crystal, space group, system, functional, remark, result
gas-phase dissociative electron attachment e⁻ + RhMe(CO) → Rh(CO)⁻ + CH3, -, -, PBE0-D3(BJ)//ωB97X-D3(BJ), not checked against measurements, 0 K thermochemical threshold energy 1.10 eV
an isolated pair of neutral Zn and Sb atoms, -, "lowest electronic state found, spin-unrestricted", scalar-relativistic r2SCAN, -, total spin squared ⟨S²⟩ at an interatomic distance of 0.7 Å 0.75; total spin squared ⟨S²⟩ at an interatomic distance of 0.8 Å 0.75; total spin squared ⟨S²⟩ at an interatomic distance of 0.9 Å 0.76; total spin squared ⟨S²⟩ at an interatomic distance of 1 Å 0.76; total spin squared ⟨S²⟩ at an interatomic distance of 1.1 Å 0.76; total spin squared ⟨S²⟩ at an interatomic distance of 1.2 Å 0.76
amorphous-phase InGaZnO4, -, "O atom (bonded to 1 Ga and 3 Zn; 2.44 Å from the defect) at an O vacancy holding one H (charge -1; as H on metal; the missing O was bonded to 3 In and 1 Zn; nearest metals Zn at 1.5 Å, Zn at 1.7 Å, Zn at 1.8 Å, Zn at 2.4 Å and Zn at 3.2 Å)", r2SCAN, "such values missed their lab check; a learned potential made the glass; metals trap two of the electrons, and in HSE06 such forms are almost never as stable as charge +1; includes a lasting rearrangement of the glass", oxygen-17 quadrupolar coupling C_Q 3.30 MHz; η (EFG) 0.69
substitutional nitrogen impurity (N_O) in amorphous In-Ga-Zn-O of composition In:Ga:Zn = 2:1:1, -, "on a host O site, original nearest neighbours Zn (1.91 Å), Zn (1.95 Å), In (2.18 Å) and In (2.28 Å)", HISS, "a learned potential made the glass; not checked against measurements, and a related check on crystals missed; one site in one model", "reaction energy for filling the oxygen vacancy with ½N2 (charge state 0 → -1, Fermi level at the CBM, negative if favorable) -0.51 eV; reaction energy for filling the oxygen vacancy with ½N2 (charge state +2 → -1, Fermi level at the CBM, negative if favorable) -0.63 eV"
N(CH3)3 on Ru(0001), -, -, rev-vdW-DF2, -, ΔE_ZPE upon adsorption 0.04 eV; sum of net atomic Bader charges over the adsorbate 0.08 e; ΔΦ (after minus before adsorption) at one adsorbate per 1.02 nm² -1.18 eV; highest harmonic vibrational frequency of the adsorbate 2973 1/cm
hydroxylated monoclinic HfO2 (-111) facet with 2.3 terminal OH and 2.3 μ-OH groups per nm², -, "C atom (in CO2; bonded to 2 O, and to O of the surface) of reacted CO2 (turned into CHO3 (with OH from the slab, on Hf)), surface coverage 0.76 nm⁻²", HSE06 ΔSCF on r2SCAN+rVV10 geometries, "its lab check passed, but had no case like this; other products may be lower; less sure, as electrons probably drifted into a level that the hole pulls down", C 1s XPS peak position on a binding-energy scale zeroed at the adsorbate-free surface's vacuum level and calibrated with one measured line 295.67 eV
AlCpCl adsorbed on Al-terminated Al3Ta(110), -, -, rev-vdW-DF2, -, shortest Al–Ta bond length between adsorbate and surface 2.61 Å; minimum Al(ads)-Al(surf) bond distance 2.84 Å; shortest Cl–Al bond length between adsorbate and surface 2.47 Å; largest Al-C bond length inside the adsorbate 2.44 Å; longest intra-adsorbate C-C bond length 1.45 Å; intramolecular Al–Cl bond length of the adsorbed species 2.32 Å
CrB-type niobium monoboride, -, -, LAK, not checked against measurements, "a-axis ρ₀λ figure of merit in the constant-mean-free-path approximation 19.2 ×10⁻¹⁶ Ω m²; b-axis ρ₀λ figure of merit in the constant-mean-free-path approximation 13.1 ×10⁻¹⁶ Ω m²; (ρ₀λ)_c, constant mean free path 12.6 ×10⁻¹⁶ Ω m²; ρλ averaged over directions at constant λ 14.4 ×10⁻¹⁶ Ω m²"
SiF2I2* → SiF2I* + I* step on ruthenium/silicon-terminated CsCl-type RuSi(110), -, -, rev-vdW-DF2, it probably has a faster way to split, "breaking Si-I bond distance at the TS 2.98 Å; imaginary frequency of the transition state (magnitude, rigid slab) 51 1/cm; Bader charge on the adsorbate in the transition state (net) -0.31 e; zero-point vibrational energy correction to the forward reaction barrier -0.04 eV"
amorphous In-Ga-Zn oxide (In:Ga:Zn = 5:1:3), -, "O atom (bonded to 1 In, 1 Ga and 2 Zn; 2.69 Å from the defect) at interstitial H (charge -1; as a hydroxyl; nearest metals Zn at 2.4 Å, In at 2.6 Å, In at 2.7 Å, In at 2.7 Å and In at 2.8 Å)", r2SCAN, "such values missed their lab check; a learned potential made the glass; it may ionize in a larger cell; metals trap two of the electrons, and in HSE06 such forms are almost never as stable as charge +1", oxygen-17 quadrupolar coupling C_Q 2.13 MHz; η (EFG) 0.35
niobium arsenide, I41md, "substrate-free layer, 1.18 nm thick, parallel to the (001) plane, asymmetric slab of 8 atomic layers, ordered O adlayer (8.3 atoms/nm²) on the Nb-terminated top surface", r2SCAN, this method missed its lab check on elements' work functions, (Φ_top + Φ_bottom)/2 5.29 eV
wurtzite Al0.75Sc0.25N containing 8.33 at.% gallium relative to total cations, -, "(0001) film, equibiaxial strain +1%, one SQS realization, cell contents Al32Sc12Ga4N48", PBEsol, the same calculation in r2SCAN+rVV10 missed its lab check, square of the thickness-mode electromechanical coupling factor k_t 20.8 %